RPBE ΔSCF on r²SCAN+rVV10 geometries predicts that a surface Ta atom (bonded to 5 N, and to C of the adsorbate; 0.5 Å below the adsorbate-free surface's top heavy atom; one of 2 alike) beside reacted InMe3 (split into CH3In (on Ta) and 2 × CH3 (on Ta)) on clean, distorted cubic TaN(100) surface (adsorbed at a surface density of 0.65 × 10¹⁴ per cm²) (remark: its lab check passed, but had no case like this; the thin slab distorts; the surface is metastable, as it has a lower form; the slab is probably too thin, so it may be 0.4 eV off; other products may be lower) has a core-level Ta 4f7/2 binding-energy shift (relative to the substrate's own line) of -0.24 eV.
PBEsol ΔSCF on r²SCAN+rVV10 geometries gives a Ta atom (bonded to 5 Cl, and to 2 Si and 2 Ti of the surface) of intact adsorbed TaCl5 on bare C54-TiSi2(001) (coverage 0.64 per nm²) (remark: not checked against measurements; the thin slab distorts; the surface is metastable, as it has a lower form; at best metastable, as a reacted form is lower; less sure for a transition metal in a compound) a core-level Ta 4f7/2 binding-energy shift (relative to Ta bonded to 5 Cl in gaseous TaCl5, after adding the adsorbate-free surface's work function) of -5.98 eV.
PBEsol ΔSCF on r²SCAN+rVV10 geometries predicts that a Ta atom (in C8H24N4Ta; bonded to 4 N, and to O of the surface) of the adsorbed product of the step O-H* + Ta(NMe2)5 → O-Ta(NMe2)4* + HNMe2 on (101)-oriented α-cristobalite SiO2 with a single-silanol surface concentration of 4.9 × 10¹⁴ cm⁻² (adsorbed at a surface density of 0.61 × 10¹⁴ per cm²) (remark: not checked against measurements; the product may have lower forms; less sure for a transition metal in a compound) has a core-level Ta 4f7/2 binding-energy shift (relative to Ta bonded to 5 N in gaseous Ta(NMe2)5) of 0.88 eV.
r²SCAN ΔSCF on r²SCAN+rVV10 geometries predicts that a Ta atom (bonded to 5 Cl, and to O of the surface) of intact adsorbed TaCl5 on hydroxylated α-Al2O3(0001), with 15.3 bridging OH per nm² (coverage 0.73 per nm²) (remark: not checked against measurements; a bond of the surface opens; less sure, as electrons probably drifted into a level that the hole pulls down; less sure for a transition metal in a compound) has a core-level Ta 4f7/2 binding-energy shift (relative to Ta bonded to 5 Cl in gaseous TaCl5) of -2.50 eV and a final-state (screening) part of the Ta 4f7/2 shift (relative to Ta bonded to 5 Cl in gaseous TaCl5) of -1.10 eV.
PBEsol ΔSCF on r²SCAN+rVV10 geometries gives a Ta atom (bonded to 5 Cl, and to O of the surface) of intact adsorbed TaCl5 on Ru(0001) surface with a 1/4 ML p(2×2) oxygen adlayer in hcp hollow sites (adsorbed at a surface density of 0.99 × 10¹⁴ per cm²) (remark: not checked against measurements; less sure for a transition metal in a compound) a core-level Ta 4f7/2 binding-energy shift (relative to Ta bonded to 5 Cl in gaseous TaCl5, after adding the adsorbate-free surface's work function) of -3.56 eV.